DFT results

Ir6Ge2Si [P-6] by SOGGA => average volume per atom 14 Å^3/atom
InTlBi$_{2}$ [I$\bar{4}$2d] by r²SCAN => calculated density 7.676 g/cc, mean nearest-neighbour (NN) spacing 2.944 Å, unit-cell edge length a 6.834 Å, unit cell dimension c 13.66 Å, average of the 4 shortest interatomic distances from the Tl site 2.987 Å
SrMg$_{2}$Zr$_{3}$N$_{6}$ [C2/m] by LDA (remark: doubtful) => electron band mass 0.32 m0
Al$_{4}$As$_{3}$Bi [P$\bar{4}$3m] by GAM => formation energy per atom 0.3 eV atom⁻¹
BaVBiO6 [P312] by PBEsol => formation energy per atom -2.0 eV atom⁻¹
RuCuTi$_{2}$ [Fm$\bar{3}$m] by MS-B86bl => average volume per atom 14 Å^3/atom
WIr2 [Cmcm], on the lattice of WNi2 by PBEsol => λ$_{e}$-ph 0.304, electron MFP at 300 K 11.22 nm
MgGaAlS$_{2}$Te$_{2}$ [P1] by PBEsol => static k value 10
tetragonal platinum(II) sulfide, -1% uniaxial deformation along [100] by evGW0@r²SCAN => calculated smallest valence-to-conduction band gap at the same k-point 1.393 eV [experiment: unstrained PtS (P42/mmc): optical gap = 0.8 eV (298 K)]
Ni3Sn-type La$_{3}$Al [P6$_{3}$/mmc] by MS0 => average volume per atom 30 Å^3/atom
Y$_{2}$TeSe [R3m], -0.75% uniaxial deformation along [11$\bar{2}$0] by r²SCAN => average volume per atom 26 Å^3/atom
Li$_{2}$Au$_{2}$SnPbO$_{4}$ [C2] by HISS+SOC => calculated smallest valence-to-conduction band gap at the same k-point 2.220 eV, directional harmonic mean hole mass ⟨1/m$_{h}$*⟩⁻¹ 0.506 m0